{"compound": "Br2CdCl4Cs2Sn", "space_group": "I4/mmm, no. 139", "method": "DFT (PBEsol)", "volume [Å³ per atom]": 32.3}